{"formula": "α-quartz silicon(IV) oxide", "sg": "P3_221, No. 154", "case": "aluminum incorporated on the silicon sublattice adjacent to interstitial fluorine, charge -1, spin 1/2, about C1 symmetry, nucleus: F with 1 Si at 1.75 Å and 1 O at 1.99 Å, part of the defect, 1.99 Å from the atom with the most spin", "xc": "HSE06", "net spin on the atom (in its Voronoi cell) [electrons]": 0.243, "net s spin on the atom (in its PAW sphere) [electrons]": 0.004, "net p spin on the atom (in its PAW sphere) [electrons]": 0.235}
{"formula": "monoclinic HfO2", "sg": "P21/c", "case": "C on O's site next to a vacancy of O, charge -1, spin 1/2, on the O site with 4 Hf at a mean 2.20 Å and the O site with 3 Hf at a mean 2.08 Å, about C1 symmetry, nucleus: Hf with 6 O at 2.09 to 2.29 Å and 1 C at 2.17 Å, 6.12 Å from the atom with the most spin", "xc": "HSE06", "net spin on the atom (in its Voronoi cell) [electrons]": 0.015, "net s spin on the atom (in its PAW sphere) [electrons]": 0.001, "net p spin on the atom (in its PAW sphere) [electrons]": 0.001, "net d spin on the atom (in its PAW sphere) [electrons]": 0.012}
{"formula": "diamond cubic elemental silicon", "sg": "Fd-3m, No. 227", "case": "interstitial cadmium, charge +1, spin 1/2, about Td symmetry, nucleus: Si with 4 Si at 2.35 Å, 9.73 Å from the atom with the most spin, mean of 12 alike", "xc": "r2SCAN on HSE06 geometries", "remark": "this charge is never the stable one; probably depends on the cell's size", "net spin on the atom (in its Voronoi cell) [electrons]": 0.005}
{"formula": "ordered Hf0.5Zr0.5O2", "sg": "Pc, No. 7", "case": "carbon incorporated on the oxygen sublattice adjacent to an oxygen vacancy, polar orthorhombic phase, Hf and Zr in alternate (001) planes, charge -1, spin 1/2, on the O site with 1 Hf and 2 Zr at a mean 2.11 Å and the O site with 2 Hf and 2 Zr at a mean 2.19 Å, about C1 symmetry, nucleus: Hf with 5 O at 2.08 to 2.21 Å and 1 C at 2.12 Å, 3.93 Å from the atom with the most spin", "xc": "DD-PBE0 on HSE06 geometries", "remark": "this charge is never the stable one", "net spin on the atom (in its Voronoi cell) [electrons]": 0.134}
{"formula": "4H-carborundum", "sg": "P6_3mc, No. 186", "case": "boron incorporated on the carbon sublattice adjacent to fluorine incorporated on the carbon sublattice, 4H polytype, charge +1, spin 1/2, on the quasi-cubic site of C and the quasi-cubic site of C, about C1 symmetry, nucleus: Si with 4 C at 1.87 to 1.90 Å, 3.12 Å from the atom with the most spin", "xc": "PBEsol on HSE06 geometries", "remark": "this charge is never the stable one", "net spin on the atom (in its Voronoi cell) [electrons]": 0.018}
{"formula": "beta-trisilicon tetranitride", "sg": "P6_3/m, No. 176", "case": "phosphorus incorporated on the nitrogen sublattice, charge -1, spin 1/2, on the N site with 3 Si at a mean 1.74 Å, about C1 symmetry, nucleus: Si with 4 N at 1.72 to 1.80 Å and 1 Si at 2.45 Å, 2.45 Å from the atom with the most spin", "xc": "r2SCAN on HSE06 geometries", "remark": "this charge is never the stable one", "net spin on the atom (in its Voronoi cell) [electrons]": 0.179}